Simulation summary

PBEsol predicts that the (100) surface plane of orthorhombic Mn2Pt5Zn (Pbam) (8.1 Å film) has a work function φ of 4.74 eV.

SG4 gives the (100) surface plane of tetragonal Ti3GaN (P4/mbm) (11.3 Å film) a work function φ of 2.57 eV.